compound  system  theory  remark  increase in Gibbs energy at 25 °C across the pair of points setting the barrier in ωB97M-V [kJ/mol]
the aqueous cleavage of the Si-Si bond of SiH(OSiH3)2-SiH3 (a cluster model of silicon's native oxide) by water (helped by NH3)  3 further explicit waters, etchant at 1 mol/L, associative path  B3LYP-D4/C-PCM  this method missed its lab check  58.1
water-induced W–O bond scission in aqueous WO2(OH)-OWO2OH (a molecular model of WO3)  with 1 more explicit water, in pure H2O, by hydrolysis  B3LYP-D4/C-PCM  this method missed its lab check; the metal has fewer neighbors than in many solids, so may react far more easily than its film; the metal may hold too few waters; ωB97M-V's barriers on metals are below measured ones; forms with a further bridge, which can be much lower, were left out  36.7
breaking of the Si-N bond by F⁻(aq) in silicon nitride modeled as the cluster Si(NH2)3-NH2  microsolvated by 2 extra waters, 1 mol/L etchant, associative route  B3LYP-D4/C-PCM  this method missed its lab check; ωB97M-V's Si-N barriers are far below those from measured etch rates  79.6
the aqueous cleavage of the Si-O bond of SiF3-OSi(OH)3 (a cluster model of SiO2) by water (helped by acetic acid)  3 further explicit waters, etchant at 1 mol/L, associative path  B3LYP-D4/C-PCM  this method missed its lab check; a lower path may exist  33.3
Si–O bond scission of Si(OH)2–O by H3PO4 together with the H3O⁺ cation in water, cyclic Si(OH)2O(SiH2O) (cluster model for strained SiO2)  extra explicit H2O: 3, etchant: 1 mol/L, preassociated, mechanism: associative  B3LYP-D4/C-PCM  this method missed its lab check  19.1
Si–N bond scission by NH4⁺/HF2⁻ in water for the Si(NHSiH3)(OH)2-NHSiH3 cluster model of silicon nitride  extra explicit H2O: 3, etchant: 1 mol/L, preassociated, mechanism: associative  B3LYP-D4/C-PCM  this method missed its lab check; ωB97M-V's Si-N barriers are far below those from measured etch rates  59.1
H3O⁺-assisted cleavage of the Si–N bond of SiF3-N(SiH3)2 (a Si3N4 model cluster) by H3PO4 in water  extra explicit H2O: 3, etchant: 1 mol/L, preassociated, mechanism: associative  B3LYP-D4/C-PCM  this method missed its lab check; ωB97M-V's Si-N barriers are far below those from measured etch rates  37.2